Calculated properties

Cs3HSe2O8 phase III, rubidium substituting for cesium (Rb_Cs) (9-fold site), 1 in 6
functional: PBEsol
substitution energy: 0.15 eV

NbWMo14 in P4/mmm, neutral Nb-on-Mo antisite (site 2 of 5), 32-atom cell
functional: MS1
mean density of states in a window of roughly ±0.4 eV centred on E_F: 0.524 states/eV per atom

Al4NiPtIr2 in P4mm, No. 99, neutral nickel-on-iridium antisite (Ni_Ir) (8-fold site), 32-atom cell, from the pure elements
functional: PET-OMat-S (machine-learned potential)
defect formation enthalpy ΔH_f: 0.65 eV

In2Pt9Mo in P4/mmm, No. 123, zinc substituting for platinum (Zn_Pt) (site 3 of 4), 1 in 18
functional: HSE06
mean density of states in a window of roughly ±0.4 eV centred on E_F: 0.403 states/eV per atom

Sn2Ir(311) surface in Fm-3m, No. 225, 3.8 Å film
functional: HSE06
workfunction: 4.25 eV

Al6NAsSb4 in C2, Se substituting for Sb (site 1 of 4), 1 in 16
functional: WC
remark: doubtful: it includes the strain energy of another functional's geometry
substitution energy: -1.40 eV

Ru12RhPd in P2/m, No. 10
functional: PBEsol
bulk elastic modulus: 326 GPa

CoHfGe in Pnma, No. 62
functional: TM
remark: doubtful: it includes the strain energy of another functional's geometry
formation energy per atom: -0.77 eV atom⁻¹

GaIrRuCr, (110)-oriented slab, about 10 Å thick
functional: optB88-vdW
remark: not the ground state
magnetization M: 0.49 Bohr magnetons per atom

Ti2Mo2Ru in I4/mmm, (110) surface, 4.4 Å film
functional: r²SCAN
surface energy γ: 2.67 J/m²

NiSi2 (nickel disilicide), (311)-oriented slab, about 15 Å thick, with Ge for the outermost Si
functional: r²SCAN
mean density of states in a window of roughly ±0.2 eV centred on E_F: 0.183 states/eV per atom

CuO in P42/mmc, Ag substituting for Cu, 1 in 16
functional: r²SCAN
c: 5.123 angstrom
⟨d⟩ from the doped site to its 4 NNs: 2.237 angstrom
relative change in volume per atom: 2.123 %

CoLaSi3 in I4mm, No. 107
functional: MVS
mean density of states in a window of roughly ±0.2 eV centred on E_F: 0.356 states/eV per atom

Ni2YSb2, (100)-oriented slab, about 9 Å thick (on the ordered crystal's own axes), with Cu for the outermost Ni
functional: HSE06
mean density of states in a window of roughly ±0.2 eV centred on E_F: 0.396 states/eV per atom

Tl4InI5 in Immm, (010) surface, 3.4 Å film
functional: r²SCAN
electron affinity (EA): 2.47 eV

Mg6In8Ga in R-3
functional: v2-sregTM
mean density of states in a window of roughly ±0.4 eV centred on E_F: 0.399 states/eV per atom